DFT results

[r2SCAN+U] YFeSbO6 in P312, No. 149: EFG Vzz (Y) = -4.09 ×10²¹ V/m², Y-site field-gradient asymmetry parameter = 0.88, EFG Vzz (Fe) = -1.29 ×10²¹ V/m², Fe-site field-gradient asymmetry parameter = 0.90, EFG Vzz (Sb) = 7.63 ×10²¹ V/m², Sb-site field-gradient asymmetry parameter = 0.07
[r²SCAN] LiScTiO4 in Imma: EFG Vzz (Li) = 0.057 ×10²¹ V/m², Li-site field-gradient asymmetry parameter = 0.77, absolute value of the nuclear quadrupole coupling constant of lithium = 0.055 MHz, highest NQR transition frequency for Li = 0.030 MHz, EFG Vzz (Sc) = -3.48 ×10²¹ V/m², Sc-site field-gradient asymmetry parameter = 0.57
[r²SCAN] Ca3Ni2Ge7 in Cmmm, No. 65: EFG Vzz (Ni) = -1.60 ×10²¹ V/m², Ni-site field-gradient asymmetry parameter = 0.65, absolute value of the nuclear quadrupole coupling constant of nickel = 6.27 MHz, highest NQR transition frequency for Ni = 3.35 MHz
[r²SCAN] Sr2Ta2O7 in Fd-3m, No. 227: EFG Vzz (Sr) = -22.5 ×10²¹ V/m², Sr-site field-gradient asymmetry parameter = 0.00, absolute value of the nuclear quadrupole coupling constant of strontium = 166 MHz, highest NQR transition frequency for Sr = 27.6 MHz, EFG Vzz (Ta) = -3.47 ×10²¹ V/m², Ta-site field-gradient asymmetry parameter = 0.00
[r2SCAN+U] Sr2CoOsO6 in P-1, No. 2: EFG Vzz (Sr) = -2.29 ×10²¹ V/m², Sr-site field-gradient asymmetry parameter = 0.94, absolute value of the nuclear quadrupole coupling constant of strontium = 16.9 MHz, highest NQR transition frequency for Sr = 2.60 MHz, EFG Vzz (Co) = 9.31 ×10²¹ V/m², Co-site field-gradient asymmetry parameter = 0.32
[r²SCAN] TaCoIr2 in P4/mmm, No. 123: EFG Vzz (Ta) = -6.62 ×10²¹ V/m², Ta-site field-gradient asymmetry parameter = 0.00, absolute value of the nuclear quadrupole coupling constant of tantalum = 507 MHz, highest NQR transition frequency for Ta = 109 MHz, EFG Vzz (Co) = -3.21 ×10²¹ V/m², Co-site field-gradient asymmetry parameter = 0.00
[r2SCAN+rVV10] Cs6RaBr8 in R-3: EFG Vzz (Cs) = -2.54 ×10²¹ V/m², Cs-site field-gradient asymmetry parameter = 0.95, absolute value of the nuclear quadrupole coupling constant of cesium = 0.211 MHz, highest NQR transition frequency for Cs = 0.041 MHz, EFG Vzz (Ra) = 0.99 ×10²¹ V/m², Ra-site field-gradient asymmetry parameter = 0.00
[r²SCAN] LuCuSn in P63/mmc, No. 194: EFG Vzz (Lu) = -4.94 ×10²¹ V/m², Lu-site field-gradient asymmetry parameter = 0.00, absolute value of the nuclear quadrupole coupling constant of lutetium = 417 MHz, highest NQR transition frequency for Lu = 89.4 MHz, EFG Vzz (Cu) = 2.93 ×10²¹ V/m², Cu-site field-gradient asymmetry parameter = 0.00
[r²SCAN] DyRhSn in P-62m: EFG Vzz (Sn) = -8.09 ×10²¹ V/m², Sn-site field-gradient asymmetry parameter = 0.52
[r²SCAN] CrFe6Ge in Pm-3, No. 200: EFG Vzz (Cr) = 0.00 ×10²¹ V/m², EFG Vzz (Fe) = -7.00 ×10²¹ V/m², Fe-site field-gradient asymmetry parameter = 0.25, EFG Vzz (Ge) = 0.00 ×10²¹ V/m²
[r²SCAN] Ac5Sn2O12 in C2/m, No. 12: EFG Vzz (Sn) = 7.72 ×10²¹ V/m², Sn-site field-gradient asymmetry parameter = 0.91
[r²SCAN] Sc2Mn5B4 in Fmmm: EFG Vzz (Sc) = -1.79 ×10²¹ V/m², Sc-site field-gradient asymmetry parameter = 0.46, absolute value of the nuclear quadrupole coupling constant of scandium = 9.51 MHz, highest NQR transition frequency for Sc = 1.99 MHz, EFG Vzz (B) = 1.15 ×10²¹ V/m², B-site field-gradient asymmetry parameter = 0.87